First-principles data

compound, symmetry, case, theory, remark, result
Al3Pd, Pnma, "gallium incorporated on the aluminum sublattice (Ga(Al)) (9-fold site), 1 in 24", r²SCAN, -, density of states N(E) averaged over approximately EF ± 0.4 eV 0.246 states/eV per atom
Au9Ti, C2/m, "neutral titanium-on-gold antisite defect (Ti(Au)) (site 2 of 5), 30-atom cell", r²SCAN+SOC, -, density of states N(E) averaged over approximately EF ± 0.4 eV 0.449 states/eV per atom
AlPtLu, Pnma, "zirconium incorporated on the lutetium sublattice (Zr(Lu)), 1 in 8", GGA-PBEsol, -, density of states N(E) averaged over approximately EF ± 0.4 eV 0.509 states/eV per atom
GaBa2AsP, Pmmn, "neutral interstitial arsenic (As(i)), 30-atom cell", GGA-PBEsol, -, density of states N(E) averaged over approximately EF ± 0.4 eV 0.334 states/eV per atom
CoPt4, I4/m, -, GGA-PBEsol, -, density of states N(E) averaged over approximately EF ± 0.4 eV 1.330 states/eV per atom; spin polarization around the Fermi energy -25.74 %; largest atomic spin magnetic moment 1.950 μB
cubic perovskite FeBaO3, -, -, HSE, -, density of states N(E) averaged over approximately EF ± 0.4 eV 0.097 states/eV per atom; spin polarization around the Fermi energy 93.28 %; largest atomic spin magnetic moment 3.724 μB
HfScN2, P4/mmm, "bismuth incorporated on the hafnium sublattice (Bi(Hf)), 1 in 8", HSE, -, density of states N(E) averaged over approximately EF ± 0.4 eV 0.178 states/eV per atom
ZnAgMg2Ba, I4mm, "cadmium incorporated on the silver sublattice (Cd(Ag)), 1 in 9", r²SCAN+SOC, -, density of states N(E) averaged over approximately EF ± 0.4 eV 0.638 states/eV per atom
MgCuAgGeO4, I-4, -, TASK, -, density of states N(E) averaged over approximately EF ± 0.4 eV 0.539 states/eV per atom
Hf6ZrN7, C2/m, "C substituting for N (site 3 of 4), 1 in 21", OFR2, -, density of states N(E) averaged over approximately EF ± 0.4 eV 0.300 states/eV per atom
InAuNiPd, Pmmm, "neutral gold vacancy defect (Vac(Au)), 32-atom cell", GGA-PBEsol, -, density of states N(E) averaged over approximately EF ± 0.4 eV 0.539 states/eV per atom
Ti6C3N2, C2/m, "chlorine incorporated on the carbon sublattice (Cl(C)) (site 1 of 2), 1 in 9", optB88-vdW, -, density of states N(E) averaged over approximately EF ± 0.4 eV 0.393 states/eV per atom
ordered Sc4Sn1.5Ge0.5N, Amm2, -, r²SCAN, -, "density of states N(E) averaged over approximately EF ± 0.4 eV 0.648 states/eV per atom; energy of mixing ΔE_mix (reference states: Sc4Sn2N and Sc4Ge2N, both in space group I4/mmm) 11.56 meV/atom"
ReMo3S4Se4, Imm2, "tungsten incorporated on the molybdenum sublattice (W(Mo)) (next to 4 S and 2 Se), 1 in 6", r²SCAN, "doubtful: the average over energy may be far from the value at the Fermi level itself, and can even change the other way", density of states N(E) averaged over approximately EF ± 0.4 eV 0.226 states/eV per atom
Pd3Pt4TiSi8, Pm, "neutral silicon vacancy defect (Vac(Si)) (site 7 of 8), 32-atom cell", LDA, -, density of states N(E) averaged over approximately EF ± 0.4 eV 0.412 states/eV per atom
Al2ZnCu4Mn, P4/mmm, "neutral aluminum vacancy defect (Vac(Al)) (next to 8 Cu and 4 Mn), 32-atom cell", GGA-PBEsol, -, density of states N(E) averaged over approximately EF ± 0.4 eV 0.415 states/eV per atom; spin polarization around the Fermi energy -21.32 %; M_tot per cell 13.28 μB; largest atomic spin magnetic moment 3.270 μB
WP2, Cmc21, "Sb substituting for W, 1 in 12", HSE, -, density of states N(E) averaged over approximately EF ± 0.4 eV 0.177 states/eV per atom
HfTa2WSi2, Fmm2, "Al substituting for Si, 1 in 12", r²SCAN, -, density of states N(E) averaged over approximately EF ± 0.4 eV 0.561 states/eV per atom
AlPt6Sc, P4/mmm, "neutral platinum-on-aluminum antisite defect (Pt(Al)), 32-atom cell", r²SCAN+SOC, -, density of states N(E) averaged over approximately EF ± 0.4 eV 0.699 states/eV per atom
AuHf2N, P63/mmc, "antimony incorporated on the gold sublattice (Sb(Au)), 1 in 8", AM05, -, density of states N(E) averaged over approximately EF ± 0.4 eV 0.449 states/eV per atom
Pt2Al3, P-3m1, -, r²SCAN+rVV10, -, density of states N(E) averaged over approximately EF ± 0.4 eV 0.184 states/eV per atom
VHf3C4, Pm-3m, -, HSE, -, density of states N(E) averaged over approximately EF ± 0.4 eV 0.243 states/eV per atom
CaZn2Sn2, P4/nmm, "neutral Zn vacancy (5-fold site), 30-atom cell", GGA-PBEsol, -, density of states N(E) averaged over approximately EF ± 0.4 eV 0.279 states/eV per atom
Zr2MoAu, P4/mmm, "neutral Mo-on-Zr antisite, 32-atom cell", HSE, -, density of states N(E) averaged over approximately EF ± 0.4 eV 0.621 states/eV per atom